DFT results

| crystal | symmetry | case | functional | remark | result |
|---|---|---|---|---|---|
| BN | F-43m | vacancy of B next to interstitial H, charge 0, spin 1, about C3v symmetry, nucleus: N with 3 B at 1.51 to 1.53 Å, with the most spin, mean of 3 alike | HSE06 hybrid DFT | - | ¹⁴N Fermi contact hyperfine constant 21.8 MHz; nitrogen-14 anisotropic hyperfine parameter (A∥ − a)/2 14.1 MHz; quadrupolar coupling constant CQ for nitrogen-14 1.77 MHz; quadrupolar asymmetry parameter ηQ 0.11; net unpaired spin inside the atomic Voronoi polyhedron 0.517 electrons; PAW-sphere s spin population of the atom 0.022 electrons |
| wurtzite AlN | P63mc | Ge on Al's site next to Zn on Al's site, charge +1, spin 1/2, about C1 symmetry, nucleus: N with 3 Al at 1.85 to 1.89 Å and 1 Zn at 1.95 Å, 3.29 Å from the atom with the most spin | r²SCAN on HSE06 geometries | in a test radical the isotropic part was over 25% off the all-electron value | ¹⁴N Fermi contact hyperfine constant 4.14 MHz; nitrogen-14 anisotropic hyperfine parameter (A∥ − a)/2 3.97 MHz |
| wurtzite GaN | P63mc | (V_N–Sc_Ga) defect complex, charge -1, spin 1, about Cs symmetry, nucleus: N with 4 Ga at 1.92 to 2.00 Å, 3.64 Å from the atom with the most spin, mean of 4 alike | r²SCAN on HSE06 geometries | the ground state is unsure; in a test radical the isotropic part was over 25% off the all-electron value | ¹⁴N Fermi contact hyperfine constant 17.7 MHz; nitrogen-14 anisotropic hyperfine parameter (A∥ − a)/2 1.65 MHz |
| beta-Si3N4 | P63/m | Al on Si's site next to Mg on Si's site, charge 0, spin 1/2, about C1 symmetry, nucleus: N with 3 Si at 1.72 to 1.73 Å, 2.74 Å from the atom with the most spin | PBEsol on HSE06 geometries | - | ¹⁴N Fermi contact hyperfine constant 0.55 MHz; nitrogen-14 anisotropic hyperfine parameter (A∥ − a)/2 1.76 MHz; quadrupolar coupling constant CQ for nitrogen-14 -1.98 MHz; net unpaired spin inside the atomic Voronoi polyhedron 0.033 electrons |
| wurtzite ZnO | - | (S_O–N_O) defect complex, charge 0, spin 1/2, about Cs symmetry, nucleus: N with 4 Zn at 1.97 to 1.98 Å, part of the defect and with the most spin | PBEsol on HSE06 geometries | - | ¹⁴N Fermi contact hyperfine constant 16.2 MHz; nitrogen-14 anisotropic hyperfine parameter (A∥ − a)/2 23.0 MHz; quadrupolar coupling constant CQ for nitrogen-14 3.26 MHz; net unpaired spin inside the atomic Voronoi polyhedron 0.492 electrons |
| zincblende GaP | - | (Si_Ga–N_P) defect complex, charge 0, spin 1/2, about Cs symmetry, nucleus: N with 1 Si at 1.83 Å and 3 Ga at 2.12 to 2.14 Å, part of the defect, 1.83 Å from the atom with the most spin | PBEsol on HSE06 geometries | probably depends on the cell's size | ¹⁴N Fermi contact hyperfine constant 177 MHz; nitrogen-14 anisotropic hyperfine parameter (A∥ − a)/2 0.19 MHz; quadrupolar coupling constant CQ for nitrogen-14 0.47 MHz; net unpaired spin inside the atomic Voronoi polyhedron 0.081 electrons |
| rutile SnO2 | P42/mnm | F on O's site next to N on O's site, charge +1, spin 1/2, about C2v symmetry, nucleus: N with 3 Sn at 2.09 to 2.15 Å, part of the defect and with the most spin | PBEsol on HSE06 geometries | - | ¹⁴N Fermi contact hyperfine constant 23.9 MHz; nitrogen-14 anisotropic hyperfine parameter (A∥ − a)/2 37.5 MHz; quadrupolar coupling constant CQ for nitrogen-14 3.21 MHz; net unpaired spin inside the atomic Voronoi polyhedron 0.846 electrons |